Formula	Space group	System	Functional	Result
VSiC2	P63mc, No. 186	-1.5% uniaxial strain parallel to [1-100]	vdW-DF-cx	electronic DOS in a window of about ±0.2 eV centered on the Fermi energy 0.493 states/eV per atom
Nb2SeTe3	-	atomically thin sheet, uniaxially strained by -0.8% along a shortest lattice vector	r2SCAN	electronic DOS in a window of about ±0.2 eV centered on the Fermi energy 0.685 states/eV per atom; E_strain 0.808 meV atom⁻¹; uniaxial stress as force per unit width (positive for tension) -0.592 N/m
HfTiMo2	P2/m	at 6 GPa	r2SCAN	electronic DOS in a window of about ±0.2 eV centered on the Fermi energy 0.998 states/eV per atom
WCo2	P-3m1, No. 164	-	MS2	electronic DOS in a window of about ±0.2 eV centered on the Fermi energy 0.667 states/eV per atom; average v_F 4.595 10⁵ m/s; spin polarization near the Fermi level 18.17 %; largest single-site spin moment (m_max) 1.531 Bohr magnetons
AlP (aluminum monophosphide)	P-6m2, No. 187	-	PBE	electronic DOS in a window of about ±0.2 eV centered on the Fermi energy 0.312 states/eV per atom; average v_F 11.27 10⁵ m/s; ΔE relative to the ZB phase 486.9 meV atom⁻¹
Ni5Au3	I4/mmm, No. 139	-	r2SCAN	electronic DOS in a window of about ±0.2 eV centered on the Fermi energy 1.311 states/eV per atom; spin polarization near the Fermi level -75.28 %; largest single-site spin moment (m_max) 0.760 Bohr magnetons
Ni4Al2BiSb	Pm, No. 6	-0.5% uniaxial strain parallel to [001]	AM05	electronic DOS in a window of about ±0.2 eV centered on the Fermi energy 0.470 states/eV per atom; E_strain 0.099 meV atom⁻¹; uniaxial stress σ (positive in tension) -0.429 GPa
PtPd3Ni2Si3	Amm2	+3% uniaxial strain along [100], other dimensions held	LDA (VWN)	electronic DOS in a window of about ±0.2 eV centered on the Fermi energy 0.235 states/eV per atom